Calculated properties

formula; space group; case; method; remark; formation energy relative to that of In's most stable site (extreme Al-rich limit, where a native defect costs no energy) [eV]; formation energy relative to that of In's most stable site (extreme Sc-rich limit, where a native defect costs no energy) [eV]; formation energy relative to that of In's most stable site (chemical potentials midway between their two extremes) [eV]
scandium trialuminide; Pm-3m; indium replacing aluminum; RPBE; not checked against measurements; 0.00; 0.00; 0.00